amorphous SiO₂ with 4.1 OH/nm², reaction [C4H10O3P]* + Mo(CO)6 → [C4H10O3P]Mo(CO)5* + CO at a full inhibitor layer of butylphosphonic acid (bound by BuPO3H2 + OH* → PC4H10O3* + H2O; 3.4 per nm²), lateral cell area: 1.45 nm²
functional: HSE06-D3(BJ)//r2SCAN+rVV10
remark: not checked against measurements; one patch of a glass that a learned potential made; the slab has a lower form
final-state energy with products adsorbed, relative to reactants at infinite separation: 0.50 eV

elementary step H₂_ads → 2 H_ads at the Si-terminated CoSi₂(111) surface
functional: optB88-vdW//rev-vdW-DF2
remark: the same calculation in rev-vdW-DF2 missed its lab check; the saddle is mainly another motion than the bond's breaking
Ea from the adsorbed reactant: 0.62 eV
Ea,app (from the gas-phase reactant): 0.55 eV

*RhCl(CO)₂ + *AlCl₃ → *AlCl₄ + *Rh(CO)₂ on the mixed Al/Rh-terminated RhAl(110) surface
functional: rev-vdW-DF2
remark: this method missed its lab check; a lower path, on which other bonds change too, may exist; only an estimate, as no saddle converged
activation energy Ea (reference: reactants adsorbed separately): 0.24 eV

bare Al(111) facet, reaction SiMe3* → SiMe2* + Me* (further dissociation; following SiMe3(NMe2) → SiMe3* + NMe2*; the grafted Si is bonded to one Al of the surface), 1.10 nm² slab cell
functional: transition-state theory on rev-vdW-DF2//r2SCAN+rVV10
remark: not checked against measurements
log₁₀ of the first-order rate constant for crossing the barrier from the start of the path, in s⁻¹, at 100 °C: -2.7
log₁₀ of the first-order rate constant for crossing the barrier from the start of the path, in s⁻¹, at 200 °C: 0.5
log₁₀ of the first-order rate constant for crossing the barrier from the start of the path, in s⁻¹, at 300 °C: 2.7
log₁₀ of the first-order rate constant for crossing the barrier from the start of the path, in s⁻¹, at 400 °C: 4.2